Computed values

crystal & space group & system & method & remark & result \\
\hline
cubic SnAgNi$_{2}$ & Fm$\bar{3}$m & +1.2% biaxial strain in the (110) plane & PET-OMat-S (machine-learned potential) & - & elastic strain energy 2.610 meV atom⁻¹; avg. in-plane stress (+ = tension) 2.284 GPa \\
rhombohedral Sb & - & -0.75% biaxial strain in the (10-10) plane & DFT-PBEsol & - & elastic strain energy 0.681 meV atom⁻¹; avg. in-plane stress (+ = tension) -0.480 GPa \\
orthorhombic Ag$_{2}$S & Cmcm & +1.5% uniaxial strain along [100] & DFT-PBEsol & - & elastic strain energy 0.711 meV atom⁻¹; uniaxial stress σ (positive in tension) 0.779 GPa \\
SnPbO2 & P4mm & -4.5% biaxial strain in the (001) plane & r2SCAN+rVV10 & - & elastic strain energy 42.72 meV atom⁻¹; avg. in-plane stress (+ = tension) -8.518 GPa \\
corundum-type Ga$_{2}$O$_{3}$ & - & +2.4% uniaxial strain along [0001], other dimensions held & GFN1-xTB (tight binding) & - & elastic strain energy 3.872 meV atom⁻¹; uniaxial stress σ (positive in tension) 4.845 GPa \\
orthorhombic tridymite (SiO$_{2}$) & C222$_{1}$ & -2.4% biaxial strain in the (100) plane & Vashishta (force field) & - & elastic strain energy 3.807 meV atom⁻¹; avg. in-plane stress (+ = tension) -1.819 GPa \\
monoclinic SiBr$_{3}$ & C2/m & +3.38% shear strain between [100] and [010] & CHGNet 0.3.0+D3(BJ) (machine-learned potential) & - & elastic strain energy 0.356 meV atom⁻¹; σ$_{shear}$ 0.112 GPa \\
trigonal HgCdSTe & P3m1 & -1.5% biaxial strain in the (0001) plane & SevenNet-l3i5 (machine-learned potential) & - & elastic strain energy 2.790 meV atom⁻¹; avg. in-plane stress (+ = tension) -0.955 GPa \\
tetragonal Cu$_{2}$FeWSb$_{2}$ & P4mm & +4.5% uniaxial strain along [110], other dimensions held & PET-OMat-S (machine-learned potential) & - & elastic strain energy 18.83 meV atom⁻¹; uniaxial stress σ (positive in tension) 7.669 GPa \\
monoclinic TaSiC$_{2}$ & Pm & -2% biaxial strain in the (001) plane & DFT (LDA) & doubtful & elastic strain energy 13.52 meV atom⁻¹ \\
orthorhombic CdMgF$_{4}$ & Cmmm & +3% biaxial strain in the (010) plane & DFT (LDA) & - & elastic strain energy 17.60 meV atom⁻¹; avg. in-plane stress (+ = tension) 6.936 GPa \\
rhombohedral Ti$_{4}$HfN$_{5}$ & R$\bar{3}$m & +1% biaxial strain in the (0001) plane & PET-OMAD-S (machine-learned potential) & - & elastic strain energy 2.521 meV atom⁻¹; avg. in-plane stress (+ = tension) 4.053 GPa \\
trigonal GaInP$_{2}$ & P3m1 & +2% uniaxial strain along [0001], other dimensions held & GFN1-xTB (tight binding) & - & elastic strain energy 4.320 meV atom⁻¹; uniaxial stress σ (positive in tension) 2.816 GPa \\
BNbO4 & I41/amd & +3% shear strain between [110] and [001] & PET-MAD-S 1.6 (machine-learned potential) & - & elastic strain energy 3.784 meV atom⁻¹; σ$_{shear}$ 4.553 GPa \\
orthorhombic Ti$_{2}$SiGeO$_{8}$ & Imm2 & -3% biaxial strain in the (001) plane & DFT-PBEsol & - & elastic strain energy 21.76 meV atom⁻¹; avg. in-plane stress (+ = tension) -12.83 GPa \\
monoclinic Ti$_{3}$SiO$_{8}$ & C2/m & +2% biaxial strain in the (001) plane & DFT-PBEsol & - & elastic strain energy 8.384 meV atom⁻¹; avg. in-plane stress (+ = tension) 7.170 GPa \\
epsilon-FeSi & - & +2% biaxial strain in the (111) plane & DFT-PBEsol & - & elastic strain energy 12.79 meV atom⁻¹; avg. in-plane stress (+ = tension) 9.334 GPa \\
orthorhombic Ca$_{2}$K$_{3}$SbO$_{6}$ & Fddd & -3.6% uniaxial strain along [010] & DFT-PBEsol & - & elastic strain energy 8.750 meV atom⁻¹; uniaxial stress σ (positive in tension) -5.341 GPa \\
tetragonal CdPbF$_{4}$ & P4/mmm & +3% uniaxial strain along [110], other dimensions held & SevenNet-l3i5 (machine-learned potential) & - & elastic strain energy 5.444 meV atom⁻¹; uniaxial stress σ (positive in tension) 3.668 GPa \\
orthorhombic TiZrHf$_{2}$O$_{8}$ & Pmm2 & +3% uniaxial strain along [100] & PET-OMAD-S (machine-learned potential) & - & elastic strain energy 8.757 meV atom⁻¹; uniaxial stress σ (positive in tension) 7.215 GPa \\
tetragonal VNbO$_{4}$ & I4$_{1}$md & -3% uniaxial strain along [001] & PET-OMat-S (machine-learned potential) & - & elastic strain energy 9.130 meV atom⁻¹; uniaxial stress σ (positive in tension) -8.373 GPa \\
WO3 & Pm-3m & -1% biaxial strain in the (001) plane & PET-OMat-S (machine-learned potential) & - & elastic strain energy 5.747 meV atom⁻¹; avg. in-plane stress (+ = tension) -6.575 GPa \\
trigonal Ga$_{3}$InSe$_{2}$S$_{2}$ & P3m1 & +1.5% uniaxial strain along [1-100] & MACE-MPA-0+D3(BJ) (machine-learned potential) & - & elastic strain energy 1.293 meV atom⁻¹; uniaxial stress σ (positive in tension) 1.109 GPa \\
27R-SiC & - & -0.8% uniaxial strain along [11-20] & Vashishta (force field) & - & elastic strain energy 0.692 meV atom⁻¹; uniaxial stress σ (positive in tension) -2.706 GPa \\